DFT results

HSE06-D3(BJ)//r2SCAN+rVV10 run on fluorinated In2O3(111) surface of the bixbyite phase at a F coverage of 3.4 nm⁻², reaction In(OCH3)2* + F* + Si(CH3)3(OCH3)(g) → In(OCH3)3* + SiF(CH3)3(g) at a top In atom (originally bonded to 3 O and 3 F), 1.78 nm² surface cell (remark: not checked against measurements) finished: reaction energy of the ligand's uptake = -0.38 eV
PBEsol on r2SCAN geometries run on HfN (space group Fm-3m), dissolved Ag, rich limits set by the pure elements or spontaneous vacancies, ignoring other compounds (remark: the same calculation in r2SCAN missed its lab check) finished: equilibrium activation energy of diffusion by Hf vacancies, from its most stable site (Hf-rich) = 5.55 eV, equilibrium activation energy of diffusion by N vacancies, from its most stable site (Hf-rich) = 4.01 eV, equilibrium activation energy of diffusion by Hf vacancies, from its most stable site (N-rich) = 3.65 eV, equilibrium activation energy of diffusion by N vacancies, from its most stable site (N-rich) = 9.70 eV
RPBE on rescaled r2SCAN geometries run on TiSi (space group Pnma), H trapped at a vacancy of Ti (remark: not checked against measurements) finished: log10 of the vacancies per host atom needed to trap half of the H (100 °C) = -4.0, log10 of the vacancies per host atom needed to trap half of the H (400 °C) = -2.4, log10 of the vacancies per host atom needed to trap half of the H (800 °C) = -1.7
ωB97M-V//ωB97X-D3(BJ) run on the reactant complex of the gas-phase protolysis Ru(EtCp)(dmpd) + HCl → Ru(EtCp)Cl + Hdmpd, singlet; Hdmpd: 2,4-dimethyl-1,3-pentadiene, dmpd: 2,4-dimethylpentadienyl (remark: not checked against measurements) finished: enthalpy at 298 K relative to the separated reactants = -33.0 kJ/mol
LAK on r2SCAN geometries run on amorphous In-Zn-O with In:Zn = 1:3, O atom (bonded to 1 In and 3 Zn; 3.42 Å from the defect) at an O vacancy (charge +2; the missing O was bonded to 1 In and 3 Zn; nearest metals Zn at 1.7 Å, In at 2.0 Å, Zn at 2.6 Å, Zn at 3.1 Å and Zn at 3.2 Å) (remark: such values missed their lab check; a learned potential made the glass) finished: quadrupole coupling C_Q of ¹⁷O = 2.29 MHz
LAK on r2SCAN geometries run on InGaZnO4 quenched into the amorphous state at 3 K ps⁻¹, O atom (bonded to 2 In and 1 Zn; 3.11 Å from the defect) at interstitial H (charge -1; as a hydroxyl; nearest metals Ga at 2.4 Å, In at 2.5 Å, Zn at 2.6 Å, In at 2.6 Å and Ga at 3.5 Å) (remark: such values missed their lab check; a learned potential made the glass; metals trap two of the electrons, and in HSE06 such forms are almost never as stable as charge +1; includes a lasting rearrangement of the glass) finished: quadrupole coupling C_Q of ¹⁷O = 2.74 MHz
LC-ωPBE-D3(BJ)/SMD//B3LYP-D4 with no outer waters run on the aqueous equilibrium [Hf(OH)4(H2O)2] + C2H8O7P2 ⇌ [Hf(C2H5O7P2)(OH)(H2O)3] + 2 H2O, ligand, in any protonation state: 1-hydroxyethane-1,1-diphosphonate (remark: not checked against measurements, and ωB97M-V/SMD's mean absolute error on binding constants is 8.1 log units) finished: log10 of the equilibrium constant at 25 °C = 20.4
ωB97M-V//ωB97X-D3(BJ) run on gaseous CoCl2(PMe3), name: dichloro(trimethylphosphine)cobalt (remark: not checked against measurements) finished: adiabatic ionization energy = 8.20 eV, vertical electron affinity = 1.48 eV, adiabatic electron affinity = 1.75 eV, anion vertical detachment energy = 2.05 eV